Calculated properties

| Formula | Case | Functional | Remark | Result |
|---|---|---|---|---|
| Fe dissolved interstitially in a-SiCN:H with 39% H | charge state q = +3, electron chemical potential at midgap, average over the cells' most stable sites | PBEsol on r2SCAN geometries | not checked against measurements; the glass is a bond-switching model; charge or spin leaves the guest in some cells; an electronic state is unsure; the glass settled further in some cells | solution energy (against bulk Fe) 7.27 eV; solution energy (against a free Fe atom) 1.61 eV |
| RhCl₃* dissociation to RhCl₂* + Cl* on CO/Rh(111) with 9.9 CO species/nm² | periodic surface cell of 1.01 square nanometres | optB88-vdW//rev-vdW-DF2 | the same calculation in rev-vdW-DF2 missed its lab check on clean surfaces' barriers; the clean surface's value is doubtful | energy of the transition state less that on the clean surface, both relative to the gas 3.19 eV |
| HfO$_2$/GaN(0001) interface with a nearby oxygen vacancy | 3.0 Å into the amorphous HfO2 from interface 1, the Ga face, (0001), of GaN against HfO2, total charge +1, reaction: H in the O vacancy → the vacancy + H on a nearby anion | r2SCAN + harmonic transition-state theory | one path at one site in one model; only H's modes are counted, with one too many at the saddle; no tunnelling; not checked against measurements | kinetic isotope effect on the forward rate, hydrogen over deuterium (at 125 °C) 0.8; kinetic isotope effect on the forward rate, hydrogen over deuterium (at 400 °C) 0.9 |
| cubic diamond (carbon) | point defect S$_{C}$, total magnetization (μB): 1 for q = +1, 0 for q = 0 | HSE06 hybrid DFT | - | mass-weighted displacement ΔQ between the charge states (+1/0) 1.79 amu^½ Å; largest displacement of an atom between the charge states (+1/0) 0.18 Å |